DFT results

| formula | case | theory | remark | EB(Si 2p3/2) (adsorbate-free surface E_vac = 0, calibrated to one experimental line) [eV] |
|---|---|---|---|---|
| hydroxylated monoclinic HfO2(-111), with 2.3 terminal OH and 2.3 bridging OH per nm² | Si atom (bonded to 4 O, and to 2 O of the surface) of intact adsorbed Si(OEt)4, coverage 0.76 per nm² | r²SCAN ΔSCF on r²SCAN+rVV10 geometries | its lab check passed, but had no case like this | 107.44 |